DFT results

formula  case  method  remark  result
amorphous InGaZnO4 of low density (4.75 g/cm³)  In atom (neighbours O at 2.07, 2.10, 2.13, 2.15 and 2.17 Å; nearest metal Ga at 3.02 Å; 2.26 Å from the defect) at an O vacancy (charge +2; the missing O was bonded to 1 In, 1 Ga and 1 Zn; nearest metals Zn at 2.0 Å, In at 2.3 Å, Ga at 2.9 Å, Zn at 3.2 Å and Ga at 3.3 Å)  LAK on r2SCAN geometries  such values missed their lab check, which had only other elements; a learned potential made the glass  ¹¹⁵In nuclear quadrupole coupling constant (C_Q) 196 MHz; asymmetry parameter η of the electric field gradient tensor 0.65
amorphous In2O3  In atom (bonded to 5 O; 2.71 Å from the defect) at an O vacancy (charge +2; the missing O was bonded to 4 In; nearest metals In at 2.2 Å, In at 2.4 Å, In at 2.4 Å, In at 2.7 Å and In at 4.0 Å)  LAK on r2SCAN geometries  such values missed their lab check, which had only other elements; a learned potential made the glass  ¹¹⁵In nuclear quadrupole coupling constant (C_Q) -200 MHz
amorphous In-Ga-Zn oxide (In:Ga:Zn = 2:1:1)  In atom (bonded to 5 O at 2.06 to 2.19 Å), defect-free, quenched sample 7  r²SCAN  such values missed their lab check, which had only other elements; a learned potential made the glass  ¹¹⁵In nuclear quadrupole coupling constant (C_Q) 131 MHz; asymmetry parameter η of the electric field gradient tensor 0.48
amorphous indium-zinc oxide (1:1 In:Zn)  In atom (bonded to 5 O; 2.91 Å from the defect) at an O vacancy holding two H (charge 0; as two H on metals; the missing O was bonded to 3 In and 1 Zn; nearest metals Zn at 1.9 Å, In at 2.1 Å, In at 2.2 Å, In at 2.7 Å and Zn at 3.2 Å)  LAK on r2SCAN geometries  such values missed their lab check, which had only other elements; a learned potential made the glass  ¹¹⁵In nuclear quadrupole coupling constant (C_Q) 207 MHz
a-InGaZnO (In:Ga:Zn = 4:1:1)  In atom (bonded to 4 O; 3.72 Å from the defect) at an O vacancy holding one H (charge +1; as H on metal; the missing O was bonded to 2 In, 1 Ga and 1 Zn; nearest metals In at 2.1 Å, Ga at 2.1 Å, In at 2.2 Å, Zn at 2.4 Å and Zn at 3.4 Å)  LAK on r2SCAN geometries  such values missed their lab check, which had only other elements; a learned potential made the glass  ¹¹⁵In nuclear quadrupole coupling constant (C_Q) -223 MHz